- a Si vacancy near the interface of SiO2 on Si(111), 1.9 Å into the Si from interface 1, at a site bonded to 4 Si: TASK (remark: one site in one model; one charge is only metastable; a nearby site is lower; a lower state of another sort isn't counted; the same calculation in HSE06 missed its lab check) transition level above valence band of Si (+1/0) -0.11 eV
- vacant O site near the junction of HfSiO<sub>4</sub> with the (001) surface of Si, 1.2 Å into the amorphous HfSiO4 from interface 2, the lower (001) face of Si against HfSiO4, at a site bonded to 1 Hf + 1 Si: HSE06 (remark: one site in one model; one charge is only metastable; this method missed its lab check) transition level above valence band of Si (+1/0) -0.31 eV, transition level below conduction band of Si (+1/0) 1.44 eV, transition level above valence band of amorphous HfSiO4 (+1/0) 2.99 eV, transition level below conduction band of amorphous HfSiO4 (+1/0) 2.91 eV
- V_Si near the Al<sub>2</sub>O<sub>3</sub>/Si(001) interface, 4.6 Å into the Si from interface 2, the lower (001) face of Si against Al2O3, at a site bonded to 4 Si: r2SCAN (remark: one site in one model; a nearby site is lower; a lower state of another sort isn't counted; the same calculation in HSE06 missed its lab check) transition level above valence band of Si (0/-1) 0.56 eV
- a Si vacancy with added H near the interface of Si3N4 on Si(001), 3.8 Å into the Si from interface 1: HISS (remark: one site in one model; a broken-symmetry spin state; the same calculation in HSE06 missed its lab check) transition level above valence band of Si (0/-1) 1.05 eV